{"compound": "FeCl2(s)", "space_group": "C2/m", "system": "etch reaction FeCl2(s) + 2 CO(g) → FeCl2(CO)2(g)", "method": "rev-vdW-DF2//r²SCAN+rVV10", "remark": "only r2SCAN+rVV10 has a lab check's verdict", "overall reaction energy per removed atom [eV]": 0.02}
{"compound": "fluorinated MgO(111), with 13.1 F per nm²", "system": "reaction Mg* + 2 F* + 2 SiCl4(g) → Mg vacancy + MgCl2(g) + 2 SiFCl3(g) at a top Mg atom (originally bonded to 3 O and 3 F), simulation cell with a 1.22 nm² cross-section parallel to the surface", "method": "ωB97M-V//r²SCAN+rVV10", "remark": "r2SCAN+rVV10 missed its lab check on which materials etch", "overall reaction energy per removed atom [eV]": 5.50}
{"compound": "InF3(s)", "space_group": "R-3c", "system": "etch reaction InF3(s) + 3 CH3SH(g) → In(SCH3)3(g) + 3 HF(g)", "method": "RPBE//r²SCAN+rVV10", "remark": "only r2SCAN+rVV10 has a lab check's verdict", "overall reaction energy per removed atom [eV]": 1.17}
{"compound": "LaF3(0001) surface", "system": "reaction La* + 3 F* + 2 CF3COOH(g) → La vacancy + LaF(CF3COO)2(g) + 2 HF(g) at a top La atom (originally bonded to 9 F), simulation cell with a 1.33 nm² cross-section parallel to the surface", "method": "HSE06-D3(BJ)//r²SCAN+rVV10", "remark": "r2SCAN+rVV10 missed its lab check on which materials etch", "overall reaction energy per removed atom [eV]": 5.43}
{"compound": "ZrF4(s)", "space_group": "C2/c", "system": "etch reaction ZrF4(s) + 3 Hdmae(g) → ZrF(dmae)3(g) + 3 HF(g) (dmae = 2-dimethylaminoethoxide)", "method": "rev-vdW-DF2//r²SCAN+rVV10", "remark": "only r2SCAN+rVV10 has a lab check's verdict", "overall reaction energy per removed atom [eV]": 2.13}
{"compound": "fivefold site of GaF3(01-12)", "system": "reaction Ga* + 3 F* + 2 C2H6(g) → Ga vacancy + GaF(C2H5)2(g) + 2 HF(g) at a top Ga atom (originally bonded to 5 F), simulation cell with a 2.01 nm² cross-section parallel to the surface", "method": "ωB97M-V//r²SCAN+rVV10", "remark": "r2SCAN+rVV10 missed its lab check on which materials etch", "overall reaction energy per removed atom [eV]": 6.17}
{"compound": "W(110) with an adatom", "system": "reaction W* + 6 CO(g) → W(CO)6(g) at the added W atom (originally bonded to 4 W), 1.77 nm² cell", "method": "rev-vdW-DF2//r²SCAN+rVV10", "remark": "not checked against measurements", "overall reaction energy per removed atom [eV]": -5.95}
{"compound": "fluorinated α-Al2O3(0001) with 10.2 F/nm²", "system": "reaction Al* + 3 F* + 2 CH3CN(g) → Al vacancy + AlF3(CH3CN)2(g) at a top Al atom (originally bonded to 3 F and 3 O), restructured surface, 1.37 nm² supercell", "method": "rev-vdW-DF2//r²SCAN+rVV10", "remark": "not checked against measurements; the surface has many rebuilt forms, and lower ones may exist", "overall reaction energy per removed atom [eV]": 2.35}
{"compound": "SnF4(001) surface", "system": "reaction Sn* + 4 F* + 4 CF3COOH(g) → Sn vacancy + Sn(CF3COO)4(g) + 4 HF(g) at a top Sn atom (originally bonded to 6 F), simulation cell with a 1.65 nm² cross-section parallel to the surface", "method": "ωB97M-V//r²SCAN+rVV10", "remark": "r2SCAN+rVV10 missed its lab check on which materials etch", "overall reaction energy per removed atom [eV]": 4.11}
{"compound": "bulk LaCl3", "space_group": "P63/m", "system": "etch reaction LaCl3(s) + Hdmae(g) → LaCl2(dmae)(g) + HCl(g) (dmae = 2-dimethylaminoethoxide)", "method": "r²SCAN+rVV10", "overall reaction energy per removed atom [eV]": 3.13}
{"compound": "six-coordinate site of α-AlF3(01-12)", "system": "reaction Al* + 3 F* + 2 C2H6(g) → Al vacancy + AlF(C2H5)2(g) + 2 HF(g) at a top Al atom (originally bonded to 6 F), simulation cell with a 1.92 nm² cross-section parallel to the surface", "method": "HSE06-D3(BJ)//r²SCAN+rVV10", "remark": "r2SCAN+rVV10 missed its lab check on which materials etch", "overall reaction energy per removed atom [eV]": 9.05}
{"compound": "bixbyite-structure In2O3(111) fluorinated to 3.4 F per nm²", "system": "reaction In* + 3 F* + NH3(g) → In vacancy + InF2(NH2)(g) + HF(g) at a top In atom (originally bonded to 3 O and 3 F), simulation cell with a 1.78 nm² cross-section parallel to the surface", "method": "ωB97M-V//r²SCAN+rVV10", "remark": "r2SCAN+rVV10 missed its lab check on which materials etch", "overall reaction energy per removed atom [eV]": 6.97}